{"compound": "PbI2", "space_group": "Pa-3, cubic", "method": "r²SCAN+rVV10", "density [g/cm³]": 6.20, "formation energy with respect to competing phases [meV/atom]": 44, "cohesive energy [eV per atom]": 2.69, "measured": "PbI2 (2H, P-3m1): density 6.16 g/cm³; PbI2 (P-3m1): cohesive energy 1.97 eV per atom"}
{"compound": "EuCa2SbO6", "space_group": "R3, rhombohedral", "method": "GGA-PBEsol", "PBEsol E_g of the non-f bands at the Hubbard-I valence [eV]": 3.6}
{"compound": "PtSe2Br6", "space_group": "P-1, triclinic", "method": "HSE06 hybrid DFT", "computed band gap E_g [eV]": 1.79}
{"compound": "TiFe6Ga6", "space_group": "C2/m", "method": "r2SCAN meta-GGA", "density [g/cm³]": 7.49, "formation energy with respect to competing phases [meV/atom]": 21, "cohesive energy [eV per atom]": 4.02, "electronic density of states at the Fermi level N(E_F) [per eV per atom]": 0.46}
{"compound": "EuLiAs", "space_group": "P-6m2, hexagonal", "method": "r²SCAN+rVV10", "shear modulus μ [GPa]": 37.9, "elastic modulus [GPa]": 89}
{"compound": "Co6LiSbN2", "space_group": "Fm-3m, cubic", "method": "r2SCAN meta-GGA", "density [g/cm³]": 7.78, "formation energy with respect to competing phases [meV/atom]": 145, "cohesive energy [eV per atom]": 4.18, "electronic density of states at the Fermi level N(E_F) [per eV per atom]": 0.31}
{"compound": "ZnBaSe2", "space_group": "I-42d, tetragonal", "method": "HSEsol", "total magnetic moment per atom [μB per atom]": 0.00}
{"compound": "BiLi3Se3", "space_group": "P63, hexagonal", "method": "GGA-PBE", "shear modulus μ [GPa]": 8, "elastic modulus [GPa]": 20}